Within r2SCAN, a neutral magnesium-on-selenium antisite (5-fold site) in Ba3MgLa3Se8 (barium magnesium lanthanum selenide) (No. 166) (30-atom simulation cell) is found to have a DOS within ~0.4 eV of E_F of 0.358 states/eV per atom.
A neutral scandium-on-lanthanum antisite (site 2 of 2) in La-Y-Sc compound La3Y12Sc (No. 123) (32-atom simulation cell) was studied in HSE06, where its DOS within ~0.4 eV of E_F equals 1.393 states/eV per atom.
Within TM, TaNbW2S8 (tantalum niobium tungsten sulfide) (No. 187) is found to have a DOS within ~0.4 eV of E_F of 0.353 states/eV per atom.
Within HSEsol, boron-site nitrogen in Pt3B2 (platinum boride) (No. 167) (site fraction 1/16) is found to have a DOS within ~0.4 eV of E_F of 0.166 states/eV per atom.
Within PBEsol, MgPt5P (magnesium platinum phosphide) (No. 123) is found to have a DOS within ~0.4 eV of E_F of 0.414 states/eV per atom.
A neutral missing nickel atom (next to 2 Fe, 2 Mn, 4 Ni and 4 Pd) in Mn-Fe-Pd-Ni compound Mn2FePd3Ni6 (No. 38) (24-atom simulation cell) was studied in PBEsol, where its DOS within ~0.4 eV of E_F equals 0.968 states/eV per atom, its spin polarization around the Fermi energy equals -9.29 %, its total spin magnetic moment of the cell equals 28.57 Bohr magnetons and its largest local spin magnetic moment μ_spin equals 3.562 Bohr magnetons.
Within HSE06, a neutral chromium-on-iron antisite in Cr2FeGaN (chromium iron gallium nitride) (No. 123) (30-atom simulation cell) (remark: doubtful: the result may owe much to the strain of another method's geometry) is found to have a DOS within ~0.4 eV of E_F of 0.241 states/eV per atom and a spin polarization around the Fermi energy of -26.64 %.
A neutral missing palladium atom (site 4 of 5) in W-Mn-Pd compound WMnPd14 (No. 123) (32-atom simulation cell) was studied in HSE06, where its DOS within ~0.4 eV of E_F equals 0.588 states/eV per atom, its spin polarization around the Fermi energy equals -8.26 %, its total spin magnetic moment of the cell equals 9.176 Bohr magnetons and its largest local spin magnetic moment μ_spin equals 4.443 Bohr magnetons.
Selenium-site sulfur (site 2 of 3) in a sheet of CuNb2Se6 (copper niobium selenide) (site fraction 1/18) was studied in r2SCAN+rVV10, where its DOS within ~0.4 eV of E_F equals 0.346 states/eV per atom.
Within rVV10, a neutral iridium-on-niobium antisite in Nb-Ir-Ni compound NbIrNi4 (No. 216) (24-atom simulation cell) is found to have a DOS within ~0.4 eV of E_F of 1.187 states/eV per atom, a spin polarization around the Fermi energy of -13.15 %, a total spin magnetic moment of the cell of 6.293 Bohr magnetons and a largest local spin magnetic moment μ_spin of 0.412 Bohr magnetons.
Within r2SCAN, tin-site magnesium in La-Sn-Bi compound La6SnBi (No. 123) (site fraction 1/4) is found to have a DOS within ~0.4 eV of E_F of 1.196 states/eV per atom.
Within PBEsol, indium-site lead in Hf-In compound Hf5In2 (No. 2) (site fraction 1/8) is found to have a DOS within ~0.4 eV of E_F of 0.904 states/eV per atom.
Sc substituting for In in Bi2Te3-type In2Te3 (R-3m) (1 in 14) was studied in r2SCAN+rVV10, where its DOS within ~0.4 eV of E_F equals 0.298 states/eV per atom.
Ni6ZnGa8 (R-3) was studied in LDA, where its DOS within ~0.4 eV of E_F equals 0.319 states/eV per atom.
A two-dimensional (2D) nanosheet of GeSbTe3 was studied in HSE06, where its DOS within ~0.4 eV of E_F equals 0.414 states/eV per atom.
Within PBEsol, Mo substituting for Nb (site 3 of 3) in Nb5V (C2/m) (1 in 20) is found to have a DOS within ~0.4 eV of E_F of 1.388 states/eV per atom.
Oxygen-site nitrogen (next to 2 Al) in Ca2MnAlO5 (calcium manganese aluminum oxide) (No. 46) (site fraction 1/20) was studied in r2SCAN+rVV10, where its DOS within ~0.4 eV of E_F equals 0.075 states/eV per atom, its spin polarization around the Fermi energy equals 99.94 %, its total spin magnetic moment of the cell equals 15 Bohr magnetons and its largest local spin magnetic moment μ_spin equals 3.335 Bohr magnetons.
Germanium-site platinum (site 2 of 3) in IrGe4 (iridium germanide) (No. 152) (site fraction 1/24) was studied in PBEsol, where its DOS within ~0.4 eV of E_F equals 0.300 states/eV per atom.
Titanium-site hafnium (next to 3 Al, 12 Mn and 1 Ti) in Ti-Mn-Al compound Ti3Mn8Al (No. 156) (site fraction 1/9) was studied in PBEsol, where its DOS within ~0.4 eV of E_F equals 1.137 states/eV per atom.
A neutral Rh-on-Ga antisite in RhPdZnGa (P4mm) (32-atom cell) was studied in PBEsol, where its DOS within ~0.4 eV of E_F equals 0.371 states/eV per atom.
Nitrogen-site carbon in Y4N3 (yttrium nitride) (No. 221) (site fraction 1/24) was studied in r2SCAN, where its DOS within ~0.4 eV of E_F equals 0.330 states/eV per atom.
Within PBEsol, a neutral missing gallium atom (4-fold site) in Ca-Ir-Ga-Al compound Ca2Ir4Ga3Al (No. 115) (30-atom simulation cell) is found to have a DOS within ~0.4 eV of E_F of 0.516 states/eV per atom.
Within AM05, a neutral missing silver atom (site 3 of 3) in Ag-Al compound Ag5Al (No. 123) (24-atom simulation cell) is found to have a DOS within ~0.4 eV of E_F of 0.297 states/eV per atom.
Within AM05, the Hf-Au-Hg compound HfAu4Hg (No. 12) is found to have a DOS within ~0.4 eV of E_F of 0.325 states/eV per atom.
Germanium-site aluminum (site 3 of 3) in Ca2NbPt3Ge4 (calcium niobium platinum germanide) (No. 21) (site fraction 1/12) was studied in PBEsol, where its DOS within ~0.4 eV of E_F equals 0.486 states/eV per atom.
A neutral oxygen interstitial in chromium (No. 229) (32-atom simulation cell) was studied in r2SCAN-L, where its DOS within ~0.4 eV of E_F equals 0.810 states/eV per atom.
Nickel-site copper (6-fold site) in BaCaNi4Ge2 (barium calcium nickel germanide) (No. 187) (site fraction 1/16) was studied in PBEsol, where its DOS within ~0.4 eV of E_F equals 0.619 states/eV per atom.
Within mBEEF, carbon-site nitrogen (site 1 of 2) in W4C3Si (No. 194) (N doping level: 16.7%) is found to have a DOS within ~0.4 eV of E_F of 0.544 states/eV per atom.
Gallium-site aluminum (8-fold site) in Ca-Rh-Ga compound CaRhGa3 (No. 107) (site fraction 1/15) was studied in HSE06, where its DOS within ~0.4 eV of E_F equals 0.402 states/eV per atom.
Hf substituting for Zr in Zr2PdAl3 (R-3m) (1 in 8) was studied in PBEsol, where its DOS within ~0.4 eV of E_F equals 0.861 states/eV per atom.
Within PBEsol, a neutral missing sulfur atom (next to 2 Cu and 2 Rh) in Rh3Cu3S8 (rhodium copper sulfide) (No. 166) (28-atom simulation cell) is found to have a DOS within ~0.4 eV of E_F of 0.553 states/eV per atom.
O substituting for N (next to 3 Hf and 3 V) in Hf2TiVN4 (R-3m) (25% O) was studied in rVV10+U (remark: doubtful: the run may have ended in a false, metastable or unconverged electronic or spin state), where its DOS within ~0.4 eV of E_F equals 0.521 states/eV per atom, its total spin magnetic moment of the cell equals 0.000 Bohr magnetons and its largest local spin magnetic moment μ_spin equals 0.000 Bohr magnetons.